Crystal, System, Functional, Remark, 0 K thermochemical limit for the reaction [eV]
gas-phase dissociative electron attachment e⁻ + nOctSH → CH2CH2CH2CH2CH2CH2SH + C2H5⁻, parent molecule: 1-octanethiol, PBE0-D3(BJ)//ωB97X-D3(BJ), not checked against measurements, 3.99
gas-phase DEA reaction SnH(CF3) + e⁻ → Sn(CF3)⁻ + H, -, B2GP-PLYP-D3(BJ)//ωB97X-D3(BJ), not checked against measurements, 0.86
gas-phase electron-impact dissociative ionization GeHF2Cl + e⁻ → Cl⁺ + GeHF2 + 2e⁻, -, r²SCAN-D4//ωB97X-D3(BJ), not checked against measurements, 17.08
gas-phase dissociative ionization e⁻ + SiH2(OiPr) → SiH(OiPr) + H⁺ + 2 e⁻, -, CCSD(T)//ωB97X-D3(BJ), not checked against measurements, 15.87
gas-phase ion-pair dissociation e⁻ + SiClI2 → SiI2⁺ + Cl⁻ + e⁻, -, PBE0-D3(BJ)//ωB97X-D3(BJ), not checked against measurements, 8.14
reaction Mo(PF3)5(g) + e⁻ → Mo(PF3)4⁺(g) + PF3⁻(g) + e⁻, -, PBE0-D3(BJ)//ωB97X-D3(BJ), not checked against measurements, 10.14
reaction Cd(OH)2(g) + e⁻ → Cd(OH)⁺(g) + OH⁻(g) + e⁻, -, r²SCAN-D4//ωB97X-D3(BJ), not checked against measurements, 10.22
gas-phase electron-impact dissociative ionization InCl2Br + e⁻ → Br⁺ + InCl2 + 2e⁻, -, B2GP-PLYP-D3(BJ)//ωB97X-D3(BJ), not checked against measurements, 14.82